Calculated properties

r²SCAN+rVV10 predicts that Ba2SmInSe5 (Cmc21) (remark: 4f moments left out) has a magnetization M of 0.00 Bohr magnetons per atom. r²SCAN, harmonic predicts that discandium carbide (P3̄m1) has a lowest Γ-point optical phonon frequency (r2SCAN, negative if imaginary) of 208 cm^-1, a max. phonon frequency at q = 0 (r2SCAN, without NAC) of 442 cm^-1, a DFT (r2SCAN) frequency of the lowest-lying period-doubling lattice mode (imaginary taken as negative) of 35 cm^-1, a r2SCAN imaginary soft-mode frequency (most negative value, 0 if none) of 0 cm^-1, a highest phonon frequency calculated with r2SCAN of 586 cm^-1 and a mean vibrational frequency from the r²SCAN functional of 300 cm^-1. derived from HSE06, and from the study of self-trapping (r²SCAN, with the carrier's self-interaction removed), with any spin-orbit correction predicts that Ba₃Si₆O₉N₄ (P3) has a theoretical bandgap with any SOC correction, minus the depth of the electron polaron level of 3.45 eV. HSE predicts that Ba₁₅VP₄₈ (P1) has a theoretical bandgap energy of 1.83 eV. r²SCAN gives Zr₂N (Pn3̄m) (no spin) an average volume per atom of 19.3 Å3/atom. r²SCAN+rVV10 gives Ge₅TeSe₄ (R3m) a formation energy from the elements of -0.15 eV per atom. GGA-PBEsol predicts that the (110) surface of VCr (Pm-3m) (no spin) has a surface energy γ of 3.23 J m⁻². HSE predicts that MoTeSe (P3̄m1) has a theoretical bandgap energy of 0.88 eV. r²SCAN gives Mg₃Cu₂Si₂ (Pbcm) a magnetization M of 0.00 Bohr magnetons per atom. r²SCAN+rVV10 gives Sc₃InS₆ (R3) a compression modulus of 89 GPa. r²SCAN+rVV10 gives Bi2Fe4O9 (Pbam) a theoretical bandgap energy of 1.59 eV. Experiment gives it a band gap of 2.1 eV (approximate value). r²SCAN+rVV10 predicts that CaZn (Pm3̄m) has a mass density of 3.65 g/cm3, a cohesive energy of the solid of 2.17 eV per atom and a density of states at the Fermi level of 0.595 per eV per atom. Experimentally, CaZn (CrB type, Cmcm) has a density of 3.23 g/cm³ (X-ray density, X-ray diffraction). r²SCAN gives Zr₃GeSi (Cmmm) a compression modulus of 134 GPa. r²SCAN with independent particles and HSE06's gap predicts that Sc₂TiO₅ (Cmc2₁) (gap: HSE06, wavelength: 589, thickness: 500) has a polarization anisotropy of the absorption onset of 0.30 eV, an α at λ = 589 nm of 0.00 per μm, a theoretical maximum solar cell efficiency for a film 500 nm thick of 0.0 %, an independent-particle electronic dielectric constant of 4.06 and an Abbe value of 31.0. r²SCAN predicts that Na₂Hg₂Se₃ (C2/c) has a compression modulus of 30 GPa. the study of a defect (r²SCAN, against HSE06's band edges) predicts that N on O's site in AsIO5 (Cc) has a defect formation enthalpy at mid-gap EF under the growth conditions most favourable to the defect of 4.18 eV.